Simulation summary

formula	case	theory	remark	ν̃_harm [1/cm]
(101)-oriented alpha-cristobalite SiO2 with 4.9 Q3 Si-OH surface sites per nm²	band of the Hf-Cl stretch of Cl bonded to Hf (one mode per cell) at the reacting site after the step Zn-O-H* + HfCl4 → Zn-O-HfCl3* + HCl (earlier: ZnMe2 binds at O-H and loses Me as CH4, then H2O replaces the grafted group's Me with OH, releasing CH4), 1.6 nm² cell	rev-vdW-DF2	such values missed their lab check in r2SCAN+rVV10; the product may have lower forms; less sure, as it couples to atoms that were held	339